Q: What does HSE06@PBE give for HfSSe (space group P3m1, #156)?
A: The computed energy band gap is 1.35 eV.

Task: estimate the PBE result for α-quartz-type GaAsO₄.
Answer: computed energy band gap 3.23 eV